Calculated properties

HSE06 run on wurtzite ZnO in P63mc, Os on Zn's site, charge +3, spin 1/2, about Cs symmetry, nucleus: Zn with 3 O at 1.89 to 1.97 Å, 3.11 Å from the atom with the most spin (remark: the isotropic part lacks core polarization) finished: isotropic ⁶⁷Zn hyperfine coupling a = 13.1 MHz, axial ⁶⁷Zn hyperfine coupling b (A∥ = a + 2b) = 0.56 MHz